Calculated properties

YAlC in Cmcm | DFT-r2SCAN | B_0: 107 GPa